{"formula": "Zr2Si3", "sg": "Pmmn", "case": "(010) surface", "xc": "DFT (r2SCAN)", "surface energy σ [J/m^2]": 1.63}
{"formula": "Sc2Sb3Te", "sg": "P4mm", "xc": "DFT (r2SCAN)", "rigidity modulus [GPa]": 18, "Young modulus [GPa]": 50}
{"formula": "GeHRhSr", "sg": "P4/mmm", "xc": "DFT (r2SCAN)", "B0 [GPa]": 64}
{"formula": "MgAl2SiO6", "sg": "R3", "xc": "hybrid DFT (HSE06)", "calculated Eg [eV]": 7.75}
{"formula": "CrCd3Al28Sb32", "sg": "P-43m", "xc": "r²SCAN+rVV10", "cell volume per atom [Å^3/atom]": 29.5}
{"formula": "perovskite-type CuO6Ta2", "sg": "Pmmm", "xc": "r²SCAN+U", "remark": "the magnetic order is undecided", "maximum magnetic moment on an individual atom [μ_B]": 0.71, "magnetic polarization J [T]": 0.00, "energy change from FM to the most stable non-FM ordering [meV per magnetic atom]": -2}
{"formula": "Na4NiO3", "sg": "Cc", "xc": "r²SCAN+U", "D_calc [g/cm³]": 2.86, "E_compound − E_competing phases [meV/atom]": 34}
{"formula": "O2Pd", "sg": "P-3m1", "xc": "rev-vdW-DF2", "D_calc [g/cm³]": 6.65, "E_compound − E_competing phases [meV/atom]": 16, "expt.": "O2Pd (rutile, P42/mnm): density = 7.44 g/cm³ (powder, pycnometric)"}
{"formula": "O6Os2Sr", "sg": "P-31m", "xc": "DFT (r2SCAN)", "ΔEf [eV per atom]": -1.67}
{"formula": "Nb2ZnZr2", "sg": "P4/mmm", "xc": "DFT (r2SCAN)", "ΔEf [eV per atom]": -0.11}
{"formula": "Be2GaGeN3O", "sg": "Pmn21", "case": "temperature: 300, grain: 20", "xc": "Boltzmann equation in PET-MAD, on a structure that the potential relaxed and DFT didn't", "mean lattice thermal conductivity κL at room temperature (BTE, machine learning potential) [W m⁻¹ K⁻¹]": 6.17, "lattice thermal conductivity along the most conductive direction at room temperature from the Boltzmann transport equation with a machine-learned potential [W m⁻¹ K⁻¹]": 10.09, "smallest principal value of the MLIP-based BTE lattice thermal conductivity tensor at room temperature [W m⁻¹ K⁻¹]": 3.76, "MLIP-based Boltzmann-transport lattice thermal conductivity anisotropy (highest/lowest direction) at room temperature": 2.69, "mean phonon thermal conductivity κph at room temperature for isotopically pure material (Boltzmann transport, machine-learned force field) [W m⁻¹ K⁻¹]": 6.25, "MLIP-predicted mean relative line width of the phonon modes at room temperature from the Peierls-Boltzmann equation [%]": 4.40}
{"formula": "RbSiTe4TlZn (1 1 0)", "sg": "I222", "xc": "DFT (r2SCAN)", "ionization potential (IP) [eV]": 3.90}
{"formula": "HfS3Sn (1 0 0)", "sg": "P21/c", "xc": "DFT (r2SCAN)", "surface energy σ [J/m^2]": 0.17}
{"formula": "BaRu2O6", "sg": "P-31m", "xc": "DFT (r2SCAN)", "ΔEf [eV per atom]": -1.68}
{"formula": "Bi3O12Y5", "sg": "I213", "xc": "DFT (r2SCAN)", "rigidity modulus [GPa]": 45, "Young modulus [GPa]": 120}
{"formula": "B3Mo2O12Ta", "sg": "I41/amd", "xc": "r²SCAN+U", "B0 [GPa]": 270}